First-principles data

We ran SevenNet-l3i5 (machine-learned potential) on a neutral missing Te atom (next to 3 As) in As₂Ge₂Te₅ (P3̄m1) (36-atom supercell, referenced to the pure elements) (remark: doubtful: it includes the strain energy of another functional's geometry) and found that its ΔE_f is 1.07 eV. When Bi on the Sn site (next to 1 Ge and 3 Si) in GeSiSn₂ (R3m) (site fraction 1/14) is calculated with DFT (r2SCAN) (remark: doubtful: it includes the strain energy of another functional's geometry), the energy of substitution is 0.86 eV. We ran vdW-DF-cx on Ta2S5 (C2/m) and found that its V/N is 19.6 Å³ per atom. When alpha-Ga2O3 (R-3c) is calculated with DFT-PBEsol, the density is 6.394 g/cm3, the average nearest-neighbour interatomic distance is 1.932 Å, the cell length a is 5.006 Å, the c-axis length is 13.46 Å and the average distance d_avg from Ga to the 6 nearest atoms is 2.006 Å. Experimentally, Ga2O3 (R-3c) has a density of 6.44 g/cm³ (alpha) and a = 4.98, c = 13.43 Å (α). We ran DFT (LDA) on a (112̄0)-oriented N₂NbTa surface (P6̄m2) (5.9 Å slab) (remark: doubtful: it includes the strain energy of another functional's geometry) and found that its surface formation energy is 3.24 J/m^2. We ran DFT-PBEsol on the (11-20) surface of TaNbC (P3m1) (7.8 Å film) and found that its average DOS within approximately ±0.2 eV of the Fermi level is 0.629 states/eV per atom. When HfO₄Ti (P4̄2₁m) is calculated with DFT (LDA), the cell length a is 4.666 Å, the c-axis length is 6.112 Å, the density is 7.247 g/cm3, the average nearest-neighbour interatomic distance is 1.957 Å and the closest atom–atom distance is 1.933 Å. As measured, HfO4Ti (Pbcn) has a density of 7.21 g/cm³. When La₃O₆Sc (R3) is calculated with DFT-PBE (remark: doubtful), the hole effective mass (harmonic mean over directions) is 2.338 mₑ. We ran DFT (r2SCAN) on BCo (Pnma) and found that its average DOS within approximately ±0.4 eV of the Fermi level is 0.276 states/eV per atom. When As₂Ga₃InSb₂ (Cm) is calculated with DFT-PBEsol, the cell length a is 14.05 Å, the b is 4.241 Å, the c-axis length is 7.337 Å, the density is 5.532 g/cm3, the average nearest-neighbour interatomic distance is 2.526 Å and the lattice angle β of the conventional cell is 99.92 °. When a (001)-oriented ullmannite-type PdSSb surface (6.3 Å slab) is calculated with r²SCAN+rVV10 (remark: doubtful: it includes the strain energy of another functional's geometry), the surface formation energy is 0.73 J/m^2. We ran AM05 on a (100)-oriented CoFePd surface (I4mm) (7.0 Å slab) and found that its average DOS within approximately ±0.2 eV of the Fermi level is 0.963 states/eV per atom, its spin polarization around the Fermi energy is -65.04 % and its largest local magnetic moment (spin contribution) is 3.166 μB. When Ba₃HfO₉Ti₂ (P3̄m1) is calculated with DFT-PBE, the formation energy is -3.21 eV atom⁻¹. We ran hybrid DFT (HSE06) on an atomically thin sheet of BN (P6̄m2) (4-layer) (remark: doubtful) and found that its EA is 0.93 eV. Experiment gives BN (cubic, F-43m) an electron affinity of -0.3 eV. We ran DFT-PBE on a neutral missing Mn atom (site 1 of 3) in Mn₅O₈ (C2/m) (simulation box of 26 atoms) (remark: doubtful: this method may have relaxed the cell to another structure than the given one) and found that its average outward displacement of the defect's nearest neighbors is 0.101 Å and its greatest distance moved by any host atom is 0.228 Å. When GaInSSe (R3m) is calculated with PBE+D3(BJ), the cell length a is 3.806 Å and the c-axis length is 24.12 Å.